Task: estimate the r²SCAN result for the (010) surface plane of monoclinic MgAg$_3$Al in P2$_1$/c.
Answer: surface energy 0.9 J/m2

Task: estimate the r2SCAN+rVV10 result for the (013) surface plane of orthorhombic Y$_2$Ga in Pnma.
Answer: surface energy 1.2 J/m2